{"compound": "TaMg2Se3", "space_group": "P-3m1", "method": "SevenNet-0 (machine-learned potential)", "polycrystalline shear modulus in the Voigt-Reuss-Hill approximation [GPa]": 32.15, "aggregate Young's modulus Y (VRH) [GPa]": 87.51, "elastic modulus C11 [GPa]": 149.6, "elastic modulus C12 [GPa]": 83.62, "elastic modulus C13 [GPa]": 84.22, "elastic modulus C33 [GPa]": 140.9}
{"compound": "BiAc2Li4Cs2Sb3", "space_group": "Cm", "method": "HSE06", "mass density [g/cc]": 5.364, "mean NN distance [Å]": 3.098, "a [Å]": 21.67, "cell parameter along the b axis [Å]": 4.866, "c [Å]": 8.424, "conventional unit-cell parameter β [deg]": 112.9}
{"compound": "ZrCo2Si2", "space_group": "I4/mmm", "method": "r²SCAN+SOC", "average DOS within approximately ±0.2 eV of the Fermi level [states/eV per atom]": 0.441}
{"compound": "Cd4GeSiO8", "space_group": "P2/m", "method": "evGW@r²SCAN", "calculated direct band gap [eV]": 2.566}
{"compound": "RuCrP", "space_group": "Pnma", "system": "at 5 GPa", "method": "r2SCAN", "onset energy of strong light absorption (abs. coeff. 10/μm) [eV]": 0.998, "spectral reflectance at 589 nm [%]": 54.72, "optical constant n at 589 nm": 4.867, "extinction coefficient at 589 nm": 2.927, "optical constant n at 193 nm": 1.933, "extinction coefficient at 193 nm": 1.996}
{"compound": "TaInO4", "space_group": "P1", "method": "r2SCAN", "mass density [g/cc]": 8.158, "mean NN distance [Å]": 1.967, "a [Å]": 7.063, "cell parameter along the b axis [Å]": 7.140, "c [Å]": 7.563, "mean distance between the indium site and the 6 closest atoms [Å]": 2.179}
{"compound": "Bi2TeO6", "space_group": "Aea2", "method": "HSE06", "calculated band gap [eV]": 2.8}
{"compound": "CaAlF5", "space_group": "Immm", "method": "r2SCAN", "mass density [g/cc]": 2.876, "mean NN distance [Å]": 1.854, "a [Å]": 3.682, "cell parameter along the b axis [Å]": 6.408, "c [Å]": 7.932, "mean distance between the aluminum site and the 6 closest atoms [Å]": 1.808}
{"compound": "Zn3CuBa", "space_group": "Pm-3m", "method": "r2SCAN", "average DOS within approximately ±0.2 eV of the Fermi level [states/eV per atom]": 0.572, "polycrystalline shear modulus in the Voigt-Reuss-Hill approximation [GPa]": 27.33, "aggregate Young's modulus Y (VRH) [GPa]": 69.65, "elastic modulus C11 [GPa]": 127.3, "elastic modulus C12 [GPa]": 13.47, "elastic modulus C44 [GPa]": 15.91}
{"compound": "ZrS2O8", "space_group": "C2/m", "system": "on the lattice of PtS2O8", "method": "DD-PBE0", "onset energy of strong light absorption (abs. coeff. 10/μm) [eV]": 7.389, "spectral reflectance at 589 nm [%]": 6.045, "optical constant n at 589 nm": 1.652, "extinction coefficient at 589 nm": 0.000, "optical constant n at 193 nm": 1.842, "extinction coefficient at 193 nm": 0.000}
{"compound": "Ba6Re2N6O", "space_group": "R-3", "method": "PBEsol", "spin polarization P close to the Fermi level [%]": -1.15, "polycrystalline shear modulus in the Voigt-Reuss-Hill approximation [GPa]": 29.41, "aggregate Young's modulus Y (VRH) [GPa]": 75.97, "elastic modulus C11 [GPa]": 123.3, "elastic modulus C12 [GPa]": 48.90, "elastic modulus C13 [GPa]": 33.46}
{"compound": "Be2Hg2SeTe3", "space_group": "P3m1", "method": "PET-OMAD-S (machine-learned potential)", "ΔH_f [eV atom⁻¹]": -0.2}